formula & space group & system & theory & result \\
\hline
DyMnNi$_{4}$ & F$\bar{4}$3m & u: 7.6, j: 1.3, double counting: fixed, bands: r2scan, kelvin: 600 & r²SCAN+DMFT at 600 K with U = 7.6 eV, J = 1.3 eV and a fixed double counting & relative change in resistivity for a tenfold reduction in the assumed scattering rate 67 % \\
Cr$_{2}$AlGe$_{3}$ & C2 & double counting: fixed, bands: r2scan, kelvin: 600 & r²SCAN+DMFT at 600 K with a fixed double counting & relative change in resistivity for a tenfold reduction in the assumed scattering rate 30 %; paramagnetic DMFT electronic thermal conductivity at 600 K 3.7 W m⁻¹ K⁻¹ \\
FeNiB2 & Pmc21 & double counting: fixed, bands: r2scan, kelvin: 600 & r²SCAN+DMFT at 600 K with a fixed double counting & relative change in resistivity for a tenfold reduction in the assumed scattering rate 24 %; paramagnetic DMFT electronic thermal conductivity at 600 K 8.2 W m⁻¹ K⁻¹ \\
Fe$_{2}$TaSi & Fm$\bar{3}$m & double counting: fixed, bands: r2scan, kelvin: 600 & r²SCAN+DMFT at 600 K with a fixed double counting & relative change in resistivity for a tenfold reduction in the assumed scattering rate 38 %; paramagnetic DMFT electronic thermal conductivity at 600 K 4.8 W m⁻¹ K⁻¹ \\
Sc3Fe & Cmcm & double counting: fixed, bands: r2scan, kelvin: 600 & r²SCAN+DMFT at 600 K with a fixed double counting & relative change in resistivity for a tenfold reduction in the assumed scattering rate 86 % \\
rutile CrO2 & P42/mnm & j: 0.25, double counting: following, bands: r2scan, kelvin: 600 & r²SCAN+DMFT at 600 K with J = 0.25 eV & relative change in resistivity for a tenfold reduction in the assumed scattering rate 17 %; thermoelectric power factor S²σ of the paramagnetic phase at 600 K from DMFT 0.3 μW/(cm K²); paramagnetic DMFT electronic thermal conductivity at 600 K 4.3 W m⁻¹ K⁻¹ \\
Mg$_{2}$MnTi$_{3}$O$_{8}$ & P2$_{1}$3 & double counting: following, bands: pbesol, kelvin: 600 & PBEsol+DMFT at 600 K & relative change in resistivity for a tenfold reduction in the assumed scattering rate 28 %; thermoelectric power factor S²σ of the paramagnetic phase at 600 K from DMFT 1.9 μW/(cm K²); paramagnetic DMFT electronic thermal conductivity at 600 K 1.0 W m⁻¹ K⁻¹ \\